Computed values

Within r²SCAN with HSE06 band edges, Si$_{\mathrm{i}}$ in zincblende aluminum phosphide (at the chemical-potential limit giving the lowest formation energy, Δμ(Si) = 0 eV (elemental reference)) (remark: a lower state may be missing; not checked against measurements) is found to have a formation energy E$_f$ of the defect with charge +2 for a Fermi level at the top of the valence band of 1.63 eV, a formation energy E$_f$ of the defect with charge +1 for a Fermi level at the top of the valence band of 3.04 eV, a formation energy E$_f$ of the defect with charge 0 for a Fermi level at the top of the valence band of 4.64 eV, a formation energy E$_f$ of the defect with charge -1 for a Fermi level at the top of the valence band of 7.35 eV and a formation energy E$_f$ of the defect with charge -2 for a Fermi level at the top of the valence band of 9.87 eV.